RPBE//rev-vdW-DF2 run on the reaction HCOOH* → HCOO* + H* on Ru(0001) precovered with 2.9 tmm per nm², 1.02 nm² cell, tmm: trimethylenemethane (remark: the barrier may be too high, as the path starts above the reactants' lowest state; any barrier to entering the layer is left out) finished: ETS relative to the gas-phase reactant = 1.25 eV
r2SCAN+rVV10 run on hydroxylated α-Al2O3(0001) surface with 15.3 bridging OH groups per nm², C atom (in a molecule with no bond to the surface; bonded to 2 H, O and C) of intact adsorbed SiMe3(OEt), adsorbed at an areal density of 0.73/nm² finished: distance from C to its nearest bonded H neighbour = 1.09 Å, length of the longest carbon–hydrogen bond = 1.10 Å, length of the C–O bond = 1.43 Å, d(C–C) = 1.52 Å, vertical distance above the highest heavy atom of the adsorbate-free surface = 3.0 Å
r2SCAN+rVV10 run on one N2 molecule on free-standing graphene with a hexagonal pore made by removing one C6 ring, activated complex for permeation (remark: a lower path may be missing; the gas bonds to the opening on its way, and may stay there; the molecule can also react with the sheet) finished: harmonic wavenumber ν̃ of the highest-frequency guest mode (rigid membrane) = 2112 cm⁻¹, harmonic wavenumber ν̃ of the 2nd highest guest mode (rigid membrane) = 414 cm⁻¹, 3rd highest guest harmonic frequency in the rigid-membrane approximation = 223 cm⁻¹, imaginary frequency along the path in the rigid-sheet approximation = 258 cm⁻¹
r2SCAN+rVV10 run on (101)-oriented alpha-cristobalite SiO2 with 4.9 Q3 Si-OH surface sites per nm², band of the C-H stretch of CH2 bonded to C and N (the higher in wavenumber of 2 such; 7 modes per cell) at the reacting site after the step O-H* + Hf(NEt2)4 → O-Hf(NEt2)3* + HNEt2, 1.6 nm² per periodic cell (remark: the product may have lower forms) finished: average length of the stretching bonds = 1.099 Å, Cartesian harmonic force constant k coupling the two atoms along their bond = 28.0 eV/Å²
DFT-HSE06 run on cubic boron monoarsenide, Cr_B center, M_tot = 3 μ_B at q = 0, M_tot = 4 μ_B at q = -1 (remark: the carrier changes its orbital on the way; from an extrapolated curve; such barriers missed their lab check, and real ones can be far lower) finished: ΔEb for electron capture, q = 0 (classical, from potential energy curves along the configuration coordinate) = 0.50 eV, classical activation energy for hole capture at charge -1, from the CC diagram = 1.72 eV
r2SCAN+rVV10 run on clean GaP(001)-2×4 with mixed dimers, reaction PH2C(CH3)3(g) → PHC(CH3)3* + H* (dissociative adsorption; PHC(CH3)3 goes to the Ga atom and H to the P atom) at the two atoms of one dimer (bare Ga and bare P), 2.36 nm² cell finished: final length of the P-Ga bond formed in the reaction = 2.34 Å, final length of the H-P bond formed in the reaction = 1.42 Å
DFT-r2SCAN run on a-InZnO (In:Zn = 2:1), In atom (bonded to 6 O at 2.13 to 2.37 Å), defect-free, melt-quenched sample 8 (remark: such values missed their lab check, which had only other elements; a learned potential made the glass) finished: quadrupole coupling constant C_Q of ¹¹⁵In = 156 MHz, asymmetry parameter η of the electric field gradient tensor = 0.79
r2SCAN+rVV10 run on clean (001) face of ZrO2 in the monoclinic phase, etch step Cl2(g) → Cl (on 1 O and 2 Zr) + Cl (on 1 Zr) (Cl2 breaking its Cl-Cl bond), A_cell = 1.07 nm² (remark: not checked against measurements; the surface is metastable, as it has a lower form) finished: adsorption energy ΔE_ads of the unreacted species (more negative = more strongly bound) = -0.77 eV
ωB97M-V/SMD//B3LYP-D4 with no outer waters run on aqueous [Fe(C10H12N2O8)]²⁻, distorted octahedral, quintet, ligand bound by 2 amine N and 4 carboxyl O; ligand, in any protonation state: ethylenediaminetetraacetate finished: highest occupied molecular orbital (HOMO) energy = -7.646 eV, E(LUMO) (may correspond to a diffuse state) = 0.936 eV, solvation energy from a continuum solvent model = -759.3 kJ/mol, molecular dipole moment referenced to the center of mass = 17.73 D
ωB97M-V/SMD//B3LYP-D4 with 12 explicit outer waters run on aqueous [CeF2(OH)(H2O)4]⁺, capped trigonal prismatic, singlet finished: total IAO charge on the outer water molecules = 0.41 e
DD-PBE0 on HSE06 geometries run on wurtzite AlN in P63mc, C on N's site next to C on N's site, charge +1, spin 1/2, about Cs symmetry, nucleus: N with 4 Al at 1.86 to 1.90 Å, 3.16 Å from the atom with the most spin, mean of 2 alike (remark: this charge is never the stable one) finished: ¹⁴N isotropic hyperfine coupling constant = 4.49 MHz, dipolar hyperfine coupling T of ¹⁴N (A∥ = A_iso + 2T) = 1.33 MHz, CQ(¹⁴N) = -0.32 MHz, net spin within the atom's Voronoi cell = 0.023 electrons
optB88-vdW//rev-vdW-DF2 run on the reaction SiH3CH3* → CH3* + SiH3* on Si-terminated tetragonal MoSi2(112) precovered with 16.9 F per nm², 1.24 nm² cell (remark: the same calculation in rev-vdW-DF2 missed its lab check on clean surfaces' barriers; the layer has a lower arrangement that the search missed; the surface itself rearranges; the layer rearranges into a higher form than its reference, and a lower one may exist; may include a further rebuilding of the surface) finished: ETS relative to the gas-phase reactant = 3.09 eV